{"formula": "hübnerite (MnWO4)", "case": "(001) slab, 10.0 Å slab", "xc": "GGA-PBEsol", "surface energy [J/m²]": 1.11}
{"formula": "wurtzite AlAs", "sg": "P63mc", "case": "(11-20) surface, 6.1 Å film", "xc": "r²SCAN", "ionization potential [eV]": 5.70, "measured": "AlAs (F-43m): ionisation energy 6 eV"}
{"formula": "HfZr2TiN4", "sg": "Cmmm", "xc": "WC", "density of states within about 0.4 eV of the Fermi level [states/eV per atom]": 0.372}
{"formula": "monoclinic ordered Hf0.25Zr0.25Ti0.5Si2", "sg": "Cm", "case": "substitutional niobium on the titanium site, 1 out of 4", "xc": "GGA-PBEsol", "substitution energy [eV]": 0.51}
{"formula": "TiPtSe2Te2", "case": "substitutional antimony on the tellurium site (next to 3 Ti) in a sheet, 1 out of 8", "xc": "GGA-PBE", "remark": "doubtful: it includes the strain energy of another functional's geometry", "substitution energy [eV]": 0.81}
{"formula": "GeAsSe", "sg": "Pnna", "case": "sheet, 1 layer", "xc": "r2SCAN+D3(BJ)", "electron affinity [eV]": 3.66}
{"formula": "HfTiO4", "sg": "I41md", "xc": "PW91", "calculated smallest direct gap [eV]": 2.449}
{"formula": "γ-Ge3N4", "sg": "Fd-3m", "case": "C substituting for N, 1 in 16", "xc": "DFT-LDA", "remark": "doubtful: the cell isn't fully relaxed", "net spin moment of the cell [μB]": 0.493, "largest spin moment on one atom [μB]": 0.207}
{"formula": "rhombohedral yttrium scandium oxide (Y3ScO6)", "sg": "R3", "xc": "r²SCAN", "lattice constant a [Å]": 5.677, "lattice constant c [Å]": 14.82}
{"formula": "trigonal ordered MoS0.5Se0.5Te", "sg": "P3m1", "case": "neutral selenium monovacancy (site 1 of 2), supercell size: 36 atoms, reference: pure elements", "xc": "MACE-MPA-0 (machine-learned potential)", "remark": "doubtful: it includes the strain energy of another functional's geometry", "defect formation energy [eV]": 2.44}
{"formula": "PbSnSTe", "sg": "R3m", "case": "(11-20) surface, 8.6 Å film", "xc": "HSE", "calculated smallest direct gap [eV]": 1.420}
{"formula": "calcium cobalt arsenide (CaCo2As2)", "case": "(101)-oriented film, thickness ≈ 11 Å, indices referred to the ordered cell, P substituted for the outermost As", "xc": "GGA-PBEsol", "work function [eV]": 4.66}
{"formula": "(001) monoclinic ordered Ge0.5Si0.5O2 surface", "sg": "P2_1", "case": "7.1 Å slab", "xc": "PBE0@PBE", "ionization potential [eV]": 9.91}
{"formula": "tetragonal Zn-Fe compound ZnFe7", "sg": "P4/mmm", "case": "pair arrangement: intermediate", "xc": "PET-OMat-S (machine-learned potential)", "interaction energy of the pair (negative for attraction) [eV]": -0.091}
{"formula": "rocksalt InN", "sg": "Fm-3m", "case": "neutral interstitial nitrogen, cell size N_atoms = 32", "xc": "GGA-PBE", "remark": "doubtful", "density of states within about 0.4 eV of the Fermi level [states/eV per atom]": 0.133}
{"formula": "6R-TaS2", "sg": "R3m", "case": "sheet, 2 layers", "xc": "r2SCAN+D3(BJ)-ATM+SOC", "density of states within about 0.2 eV of the Fermi level [states/eV per atom]": 0.560}
{"formula": "orthorhombic ytterbium silicide (YbSi)", "sg": "Cmcm", "case": "neutral oxygen interstitial, silicon-rich, 32 atoms/cell", "xc": "GGA-PBEsol", "defect formation energy [eV]": -4.52}
{"formula": "trigonal In9AlGa2Te3Se9", "sg": "P31m", "xc": "DFT-LDA", "remark": "doubtful: it includes the strain energy of another functional's geometry", "energy of mixing from In3GaTeSe3 and In3AlTeSe3 in the P3m1 structure [meV/atom]": -0.563}
{"formula": "rhombohedral cobalt nickel silicide (CoNiSi4)", "sg": "R-3m", "case": "(10-10) slab, 5.4 Å slab", "xc": "GGA-PBEsol", "work function [eV]": 4.85}
{"formula": "Cs2NaScF6", "sg": "P4/mmm", "xc": "GGA-PBE", "volume [Å³ per atom]": 18.5}
{"formula": "tetragonal tin lead sulfide (SnPbS2)", "sg": "P4/mmm", "case": "(110) slab, 11.8 Å slab", "xc": "DFT-LDA", "ionization potential [eV]": 4.48}
{"formula": "BN", "sg": "P-6m2", "case": "sheet, 1 layer", "xc": "GGA-PBE", "electron affinity [eV]": 1.16, "measured": "BN (cubic, F-43m): electron affinity -0.3 eV"}
{"formula": "(11-20) trigonal ordered Mg0.5Zn0.5S0.5Se0.5 surface", "sg": "P3m1", "case": "10.0 Å slab", "xc": "r²SCAN", "mean distance to the nearest neighbour [Å]": 2.378, "distance between the film's outermost nuclei [Å]": 8.750, "shortest distance between two atoms [Å]": 2.240}
{"formula": "trigonal TiMoSeTe3", "sg": "P3m1", "case": "substitutional niobium on the molybdenum site, 1 out of 4", "xc": "rev-vdW-DF2", "remark": "doubtful", "substitution energy [eV]": -0.45}